Task: estimate the r2SCAN+rVV10 result for H2O adsorbed on a full inhibitor layer of (dimethylamino)trimethylsilane (bound by SiMe3(NMe2) → SiC5H14N* + ½ H2; 1.8 per nm²) on bare Pt(111) (1.67 nm² cell).
Answer: shortest distance from the molecule's H to the surface's Pt 2.64 Å and net Bader charge of the adsorbed molecule -0.05 e